{"formula": "Ir8HfSc", "sg": "Amm2", "xc": "r²SCAN", "crystal density [g/cm³]": 19.47, "E_compound − E_competing phases [meV atom⁻¹]": 35, "cohesive energy per atom [eV per atom]": 7.33, "density of states at the Fermi energy [per eV per atom]": 0.74}
{"formula": "RuZnBa4O8", "sg": "C2/m", "xc": "r²SCAN", "site magnetic moment (max.) [μB]": 1.35, "magnetisation μ0M [T]": 0.00, "magnitude of the spin polarization at the Fermi level [%]": 0.0, "FM stabilisation energy against the most favourable competing order [meV per magnetic atom]": -33}
{"formula": "La13Tc2Ag4", "sg": "Immm", "case": "no spin", "xc": "r²SCAN", "ΔEf [eV per atom]": -0.1}
{"formula": "AgYSe2", "sg": "P212121", "xc": "HSE", "calculated band-gap energy [eV]": 2.1}
{"formula": "V2CrLi3O6", "sg": "C2/m", "xc": "r²SCAN+U", "bulk modulus B [GPa]": 132}
{"formula": "HgNiCs2H6", "sg": "Fm-3m", "xc": "r²SCAN+rVV10", "bulk modulus B [GPa]": 19}
{"formula": "CdBiO2Cl", "sg": "P21/m", "xc": "r²SCAN+rVV10", "crystal density [g/cm³]": 6.97, "E_compound − E_competing phases [meV atom⁻¹]": -7, "cohesive energy per atom [eV per atom]": 3.61}
{"formula": "Mn2GeO6", "sg": "P42/mnm", "xc": "r²SCAN+U", "crystal density [g/cm³]": 5.53, "E_compound − E_competing phases [meV atom⁻¹]": 1}
{"formula": "CsCl-type AlY", "xc": "r²SCAN", "net magnetization [μB/atom]": 0.0}
{"formula": "CoMnNdSiC", "sg": "C2/m", "xc": "r²SCAN", "bulk modulus B [GPa]": 125}
{"formula": "MnZnF5", "sg": "C2/c", "xc": "r²SCAN+U+rVV10", "calculated band-gap energy [eV]": 2.3}
{"formula": "ReMnBr6", "sg": "P-31m", "xc": "r²SCAN+U", "ΔEf [eV per atom]": -0.7}
{"formula": "Ir2InLuS6", "sg": "R3", "xc": "r²SCAN", "ΔEf [eV per atom]": -0.9}
{"formula": "IrSb2", "sg": "P21/c", "expt.": "density 10.98 g/cm³ (300 K)", "xc": "r²SCAN", "crystal density [g/cm³]": 10.78, "E_compound − E_competing phases [meV atom⁻¹]": -76, "cohesive energy per atom [eV per atom]": 4.51}
{"formula": "Ca2ZrBe4Si2", "sg": "P-3m1", "case": "no spin", "xc": "r²SCAN", "calculated band-gap energy [eV]": 0.0}
{"formula": "ReBe16B6", "sg": "Fd-3m", "xc": "GGA-PBEsol", "crystal density [g/cm³]": 3.82, "density of states at the Fermi energy [per eV per atom]": 0.20}